YRhSi$_{3}$ [I4mm, No. 107], ISPIN = 1
functional: r²SCAN
density: 5.44 g/cm³
cohesive energy: 5.52 eV/atom
states at Fermi level: 0.29 per eV per atom

MnPtSb [F$\bar{4}$3m, No. 216]
functional: r²SCAN
calculated band gap: 0.0 eV

CdI2-type GeTe$_{2}$
functional: r2SCAN+D4
net moment: 0.0 μB/atom

Sr$_{2}$ZnO$_{2}$Cl$_{2}$ [I4/mmm, No. 139]
functional: r²SCAN
energy of formation: -2.6 eV/atom

ScSiBr [P$\bar{3}$m1, No. 164]
functional: r2SCAN+rVV10
calculated band gap: 0.0 eV

BiSbS$_{3}$ [Pnma, No. 62]
functional: r²SCAN
net moment: 0.0 μB/atom

10^19 cm⁻³ Be-doped GaP from growth at 900 °C and anion share 0.5
functional: VASP (PBEsol with hybrid band edges)
log10 of the holes per cm³: 18.96
acceptor level: 0.0392 eV
log10 of the compensating charge per cm³: 17.6
supersaturation: -0.161 eV

LaEuPd$_{6}$ [P4/mmm, No. 123]
functional: r²SCAN
energy of formation: -0.7 eV/atom